Simulation summary

[LDA] MnFeSe2F2 (Pm) (remark: doubtful: it includes the strain energy of another functional's geometry): energy of mixing ΔE_mix (reference states: MnSeF and FeSeF, both in space group P3m1) = 12.57 meV/atom